Computed values

transition-state theory on optB88-vdW//r²SCAN+rVV10 gives Si2Cl6 adsorbed on a full inhibitor layer of (dimethylamino)trimethylsilane (bound by SiMe3(NMe2) + H* → SiC3H9* + C2H7N; 0.7 per nm²) on methylated amorphous SiO2 (a model of SiOCH), with 2.8 Si-CH3 and 1.4 OH per nm² (1.45 nm² cell) (remark: not checked against measurements; one patch of a glass that a learned potential made; the slab may have a lower form; with estimated vibrations) a log10(k_des/s⁻¹) for molecular desorption at 250 °C of 11.3 and a log10(k_des/s⁻¹) for molecular desorption at 400 °C of 12.6. transition-state theory on rev-vdW-DF2//r²SCAN+rVV10 predicts that (cyclopentadienyl)tris(dimethylamido)hafnium adsorbed on a full inhibitor layer of trimethylamine (bound by NMe3 → C3H8N* + ½ H2; 3.2 per nm²) on clean Ru(0001) (1.57 nm² supercell) (remark: not checked against measurements; with estimated vibrations) has a log10(k_des/s⁻¹) for molecular desorption at 150 °C of 12.0.